First-principles data

| Formula | Space group | Case | Method | Remark | Result |
|---|---|---|---|---|---|
| Ba-Ca-Bi compound Ba2CaBi2 | Cmc21 | - | r²SCAN+rVV10 | - | bulk over shear modulus 1.92; longitudinal sound speed 2.79 km/s; transverse sound speed 1.55 km/s; mean sound speed 1.72 km/s; Debye temperature 146 K; minimum lattice thermal conductivity 0.27 W/(m K) |
| Cs2PdF5 | P4/mmm | - | r²SCAN shifted to the HSE06 gap | - | calculated onset above band gap 0.01 eV; onset of direct absorption at 10 per μm 3.01 eV; direct absorption at 589 nm 0.00 per μm; efficiency of an ideal solar cell 0.5 μm thick by direct absorption 4.4 % |
| NiV2Se4 (nickel vanadium selenide) | P-3m1 | - | r²SCAN+rVV10 | - | gap slope with pressure -33.4 meV/GPa; calculated gap slope with log volume 1.53 eV; calculated least direct gap slope with log volume 1.33 eV; log moment slope with log volume 0.45; hydrostatic bulk modulus 45.7 GPa |
| Ca-Zn compound Ca2Zn | I4/mmm | - | r²SCAN | - | mean Bader charge (Ca) 1.14 e; mean Bader charge (Zn) -2.29 e |
| Ca3InAs2N | Immm | - | r²SCAN | - | permittivity at 633 nm (ε1) 11; permittivity at 633 nm (ε2) 3.6 |
| RbAuPaTe3 (rubidium gold protactinium telluride) | Cmcm | - | r²SCAN+rVV10 | - | volume 33.8 Å³ per atom |
| Sc7C5 (scandium carbide) | C2/m | - | r²SCAN | - | electrons per atom (filled shells, Sc 3d) 1.7; electrons per atom (filled shells, C 2p) 3.5; band centre from the Fermi level (filled shells, C 2p) -2.36 eV |
| Zr3O3N2 | Cm | - | r²SCAN | - | mean Bader charge (Zr) 2.54 e; mean Bader charge (O) -1.37 e; mean Bader charge (N) -1.75 e |
| CsHgTe | Immm | - | r²SCAN+rVV10 | - | mean electron effective mass 0.27 electron masses |
| Sc5SbTe4 | Immm | - | r²SCAN+rVV10 | - | elastic constant (C11) 115 GPa; elastic constant (C12) 21.0 GPa; elastic constant (C13) 72.3 GPa; elastic constant (C22) 173 GPa; elastic constant (C23) 20.9 GPa; elastic constant (C33) 114 GPa |
| Mg-Pd-Ga compound Mg5PdGa4 | P4/mmm | - | r²SCAN | - | resistivity times mean free path along worst axis 11.8 ×10⁻¹⁶ Ω m² |
| Cu2U3Se7 | P63 | - | r²SCAN shifted to the HSE06 gap | - | refractive index at 589 nm (across c) 3.46; refractive index at 589 nm (along c) 3.54 |
| HgCoBr4 (mercury cobalt bromide) | P-42c | - | r²SCAN+U+rVV10 | - | volume 31.0 Å³ per atom |
| NaTl2TmF6 (sodium thallium thulium fluoride) | C2/m | - | r²SCAN | - | mean electron effective mass 0.49 electron masses |
| Sc-Ag-Bi compound ScAgBi2 | P4/nmm | - | r²SCAN+rVV10 | - | formation energy -0.32 eV per atom |
| Hf2PtZn | P4/mmm | - | r²SCAN | - | states at Fermi level with spin-orbit coupling 0.66 per eV per atom; cohesive energy with spin-orbit coupling 5.29 eV/atom |
| Cu2RuO5 | P4mm | - | r²SCAN+rVV10 | - | largest spin moment within a sphere 0.55 μB; mean spin splitting in the top 1 eV of filled states 0.062 eV; mean spin splitting in the bottom 1 eV of empty states 0.12 eV; best other order less best altermagnet -0.1 meV per magnetic atom |
| Cs3NdHo2Se6 | C2/m | - | r²SCAN+rVV10 | 4f levels left out | energy above hull 6 meV/atom; density 5.76 g/cm³ |
| CaAg2GeSe4 | I222 | - | r²SCAN+rVV10 | - | mean Bader basin volume (Ag) 21.8 Å³; mean Bader basin volume (Ca) 15.3 Å³; mean Bader basin volume (Ge) 14.7 Å³; mean Bader basin volume (Se) 30.3 Å³ |
| AgMn3(H2AsO4)(AsO4)2 | C2/c | - | r²SCAN+U | - | net magnetic moment 0.00 μB per atom |
| Mg-Pd-In compound MgPd4In3 | I4/mmm | - | r²SCAN | - | unscreened plasma energy of free electrons 7.67 eV; least unscreened plasma energy over polarisations 7.54 eV; lowest plasmon 11.72 eV; plasmonic quality −ε1/ε2 at 633 nm 2.0; sunlight absorbed by an opaque piece 27 %; daylight through a 10 nm film 61 % |
| Mg-Ti-Pt compound MgTiPt2 | P4/mmm | - | r²SCAN | - | nearest neighbours (Ti–Pt) 2.73 Å; nearest neighbours (Mg–Pt) 2.78 Å |
| C28H26N2Te2 | P-1 | - | r²SCAN+rVV10 | - | field gradient Vzz (N) -8.39 ×10²¹ V/m²; field gradient's asymmetry (N) 0.06; quadrupole coupling size (N) 4.15 MHz; highest NQR line (N) 3.18 MHz; field gradient Vzz (Te) -76.5 ×10²¹ V/m²; field gradient's asymmetry (Te) 0.64 |
| Gd4C2Cl3 | Pnma | 155Gd Mössbauer spectrum | r²SCAN | - | mean isomer shift against a source in SmPd3 0.42 mm/s |